Simulation summary

- Ce2 O4 Se1 Si1 [Pbcm, No. 57]: r2SCAN+U electron mass (along b) 29 m_e
- Ga1 Nb1 Ti1 [P63/mmc, No. 194]: DFT-r2SCAN permittivity at 633 nm (ε1) 7.8, permittivity at 633 nm (ε2) 30
- Bi1 Cl1 Se1 [Pnma, No. 62]: r2SCAN+rVV10 shifted to the HSE06 gap computed onset above band gap 0.05 eV, onset of direct absorption at 10 per μm 3.13 eV, direct absorption at 589 nm 0.00 per μm, efficiency of an ideal solar cell 0.5 μm thick by direct absorption 10.5 %
- Co1 F6 Pd1 [R-3, No. 148]: r2SCAN+U site moments (Co) 2.64 μB
- Ti8C3N2 [C2/m]: DFT-r2SCAN (remark: metallic, and in good metals electrons carry most of the heat) bulk over shear modulus 1.55, longitudinal sound speed 8.43 km/s, transverse sound speed 4.96 km/s, mean sound speed 5.50 km/s, Debye temperature 714 K, minimum lattice thermal conductivity 1.9 W/(m K)
- Hf4Ru3Ir [I4/mmm]: DFT-r2SCAN permittivity at 633 nm (ε1) 5.3, permittivity at 633 nm (ε2) 20
- CmHI2 [R3m, No. 160]: r2SCAN+rVV10 mean Bader basin volume (Cm) 19.4 Å³, mean Bader basin volume (H) 8.0 Å³, mean Bader basin volume (I) 41.4 Å³
- B2 Ga1 Ru2 [I4/mmm, No. 139]: DFT-r2SCAN absorption of a small sphere in water (400 to 700 nm) 8.8 μm²/μm³, absorption of a small sphere in water (700 to 1350 nm) 9.9 μm²/μm³
- Nb1 O2 [C2/m, No. 12]: DFT-r2SCAN elastic constant (C46) -6.0 GPa
- Al4 Ca1 Ir2 Rh1 [R-3m, No. 166]: DFT-r2SCAN resistivity times mean free path along worst axis 170 ×10⁻¹⁶ Ω m²
- B4 Ca1 Rh6 Y1 [Pmmm, No. 47]: DFT-r2SCAN resistivity times mean free path along worst axis 23.4 ×10⁻¹⁶ Ω m², spin polarisation of current 9 %
- ordered Sr0.5Ca0.5 [P4/nmm, No. 129]: DFT-r2SCAN unscreened plasma energy of free electrons 3.45 eV, lowest plasmon 4.26 eV, width of clear window above plasmon 0.00 eV, plasmonic quality −ε1/ε2 at 633 nm 1.9, sunlight absorbed by an opaque piece 28 %, daylight through a 10 nm film 65 %